DFT results

formula; space group; case; method; remark; base-10 logarithm of the number of vacancies per host atom needed to bind half of the phosphorus atoms at 100 °C; base-10 logarithm of the number of vacancies per host atom needed to bind half of the phosphorus atoms at 400 °C; base-10 logarithm of the number of vacancies per host atom needed to bind half of the phosphorus atoms at 800 °C
TaC; Fm3̄m, cubic; P bound to the C vacancy; r2SCAN+rVV10 on rescaled r2SCAN geometries; "not checked against measurements; the small cell strains the interstitial, raising its energy"; -74.7; -41.0; -25.3
Co; P63/mmc; P trapped at a vacancy, ferromagnetic; PBEsol on rescaled RPBE geometries; not checked against measurements; -70.5; -39.2; -24.7